Computed values

Calculations on ordered Y2In0.5Al0.5 (P-6m2) with PET-OMat-S (machine-learned potential) yield a shear modulus (VRH average) of 26.81 GPa, a polycrystalline Young's modulus (Hill) of 68.83 GPa, a single-crystal elastic constant C11 of 89.44 GPa, a single-crystal elastic constant C12 of 52.64 GPa, a single-crystal elastic constant C13 of 23.66 GPa and a single-crystal elastic constant C33 of 99.47 GPa.
Calculations on Ti2Mo2C3 (C2/m) with DFT-HSE06 yield a density of states within about 0.2 eV of the Fermi energy of 0.283 states/eV per atom.
With DFT-PBEsol, we obtain for Na2GeClBr3 (Immm) a min. optical phonon freq. at Γ (imag. as negative) of -83.26 cm^-1.
Calculations on Au4Se4Br3F (P1) with DFT-r2SCAN yield a min. optical phonon freq. at Γ (imag. as negative) of 18.89 cm^-1.